First-principles data

Calculations on Ge7Si in P-43m ((110) in-plane biaxial strain of +2%) with MACE-MPA-0 (machine-learned potential) yield an energy relative to the unstrained cell of 8.576 meV/atom and a mean in-plane stress, positive in tension of 2.889 GPa.
With r2SCAN meta-GGA, we obtain for wolframite-type MgO4W ((010) in-plane biaxial strain of -1%) a longest distance from O to its first shell of neighbours of 2.134 Å and a strain normal to the (010) plane of 0.874 %.
With DFT (PBEsol), we obtain for a two-dimensional (2D) nanosheet of I2Te2Th an electron affinity of 4.07 eV.
With DFT (PBE), we obtain for Al3Co2CuW2 in Pmmm (external pressure of 8 GPa) a lattice constant a of 3.597 Å, a lattice constant b of 3.948 Å, a lattice constant c of 7.287 Å, a density of 10.11 g/cm³, a mean distance to the nearest neighbour of 2.542 Å and a shortest distance from W to its first shell of neighbours of 2.537 Å.